monoclinic In2Ga4P5As (Pm), neutral antisite Ga on the In sublattice (next to 2 As and 2 P), 24-atom cell, from the pure elements
functional: PBE
remark: doubtful: it includes the strain energy of another functional's geometry
E_f: -0.64 eV

zinc-blende BP, neutral missing B atom, 32-atom cell, B-rich
functional: MACE-MPA-0 (machine-learned potential)
E_f: 2.34 eV

orthorhombic CaF2 (Pnma), neutral missing Ca atom, 24-atom cell, F-rich
functional: PW91
remark: doubtful: it includes the strain energy of another functional's geometry
E_f: 1.01 eV

trigonal Au5CoSn6 (P-3m1), neutral Co interstitial, 36-atom cell, from the pure elements
functional: PET-OMat-S (machine-learned potential)
E_f: -0.01 eV

SrCaSi (Pnma), neutral Si vacancy, 24-atom cell, from the pure elements
functional: PBEsol
E_f: 2.52 eV

cristobalite-type BAsO4 (I-4), neutral O vacancy, 30-atom cell, from the pure elements
functional: PBEsol
E_f: 2.29 eV

PtSe2, neutral Pt vacancy in a sheet, 36-atom cell, Pt-rich
functional: PET-OMat-S (machine-learned potential)
E_f: 3.36 eV

rhombohedral Ga4C3 (R-3m), neutral missing C atom (6-fold site), 28-atom cell, C-rich
functional: PBE+D3(BJ)
remark: doubtful: it includes the strain energy of another functional's geometry
E_f: 0.15 eV

LiC (Immm), neutral H interstitial, under -1.2% of biaxial strain in the (001) plane, 32-atom cell, Li-rich
functional: r2SCAN
remark: doubtful: it includes the strain energy of another functional's geometry
E_f: 1.36 eV

ScGe2SbTe5 (P3m1), neutral Sb-on-Sc antisite, 36-atom cell, from the pure elements
functional: r2SCAN+rVV10
E_f: 3.12 eV

rhombohedral TiTaCN (R3m), neutral missing Ta atom, 28-atom cell, from the pure elements
functional: RPBE
remark: doubtful: it includes the strain energy of another functional's geometry
E_f: 2.27 eV

Sb4Se3Te3 (P-1), neutral Sb vacancy (next to 2 Se and 4 Te), 30-atom cell, from the pure elements
functional: PET-MAD-S 1.6+D3(BJ) (machine-learned potential)
E_f: 1.26 eV

trigonal In3PSb2 (P3m1), neutral antisite In on the Sb sublattice (site 1 of 2), 24-atom cell, from the pure elements
functional: PBEsol
remark: doubtful: it includes the strain energy of another functional's geometry
E_f: 1.19 eV

chalcopyrite CuGaS2, neutral missing Cu atom, 32-atom cell, from the pure elements
functional: PBEsol
E_f: 0.87 eV

tetragonal ordered AlAs0.5P0.5 (P-4m2), neutral antisite Al on the As sublattice, 32-atom cell, from the pure elements
functional: vdW-DF-cx
remark: doubtful: it includes the strain energy of another functional's geometry
E_f: 3.91 eV

orthorhombic Pb2TiSnO6 (Pmm2), neutral missing O atom (site 4 of 5), 30-atom cell, from the pure elements
functional: MACE-MPA-0 (machine-learned potential)
E_f: 3.15 eV

TaSiC2 (P3m1), neutral C interstitial, 36-atom cell, from the pure elements
functional: RPBE
remark: doubtful: it includes the strain energy of another functional's geometry
E_f: 2.14 eV

triclinic Bi4InSbTe9 (P1), neutral missing Bi atom (site 4 of 4), 30-atom cell, from the pure elements
functional: PBE+D3(BJ)
E_f: 2.08 eV

orthorhombic ordered Hf0.25Ti0.75N (Cmmm), neutral missing N atom (next to 1 Hf and 5 Ti), 32-atom cell, from the pure elements
functional: PBEsol
E_f: 2.92 eV

trigonal Ti3Ta3C4Si2 (P3m1), neutral missing C atom (site 3 of 4), 48-atom cell, from the pure elements
functional: MACE-MPA-0 (machine-learned potential)
E_f: 2.22 eV

orthorhombic TiSiO4 (Cmmm), neutral missing Si atom, under -2% of biaxial strain in the (001) plane (on the ordered crystal's own axes), 24-atom cell, from the pure elements
functional: PBE
E_f: 12.32 eV

GeSi4 (R3m), neutral Si vacancy (site 7 of 8), 30-atom cell, Ge-rich
functional: PBEsol
E_f: 3.47 eV

Sn2Ge7Si (Cm), neutral Li interstitial, 30-atom cell, from the pure elements
functional: SCAN
remark: doubtful: it includes the strain energy of another functional's geometry
E_f: -0.23 eV

ScAu2InO4 (P-3m1), neutral O vacancy (next to 1 Au and 3 Sc), 32-atom cell, from the pure elements
functional: optB86b-vdW
remark: doubtful: it includes the strain energy of another functional's geometry
E_f: 3.88 eV

triclinic InGaAlAs3 (P1), neutral antisite Al on the Ga sublattice (site 2 of 2), 24-atom cell, from the pure elements
functional: SevenNet-0 (machine-learned potential)
E_f: -0.32 eV

tetragonal NaAgSe (P4/nmm), neutral Li interstitial, 24-atom cell, from the pure elements
functional: r2SCAN
remark: doubtful: it includes the strain energy of another functional's geometry
E_f: 0.64 eV

diamond cubic Si (Fd-3m), neutral Si vacancy, 32-atom cell, from the pure elements
functional: Stillinger-Weber (force field)
remark: doubtful: the cell's symmetry or starting geometry may have kept it from a lower structure
E_f: 4.34 eV
experiment: Si (Fd-3m): vacancy formation energy 3.95 eV (single crystal, from unified metal diffusion and crystal growth defect data)

TaPbS2 (P63/mmc), neutral S vacancy, 32-atom cell, from the pure elements
functional: PET-OMat-S (machine-learned potential)
E_f: 3.30 eV

WMo3N4 (P-6m2), neutral Mo vacancy (site 1 of 2), 32-atom cell, from the pure elements
functional: RPBE
remark: doubtful: it includes the strain energy of another functional's geometry
E_f: 0.62 eV

monoclinic ordered Zr0.2Ti0.8N (C2/m), neutral missing N atom (next to 6 Ti), 30-atom cell, from the pure elements
functional: PET-MAD-S 1.6 (machine-learned potential)
E_f: 2.77 eV

trigonal Si5C3Ge2 (P3m1), neutral antisite Si on the C sublattice (site 2 of 3), 30-atom cell, from the pure elements
functional: PET-MAD-S 1.6 (machine-learned potential)
E_f: 1.26 eV

ScHf3Al12 (P4mm), neutral Sc-on-Hf antisite (site 2 of 3), 32-atom cell, from the pure elements
functional: PET-OMAD-S (machine-learned potential)
E_f: -0.17 eV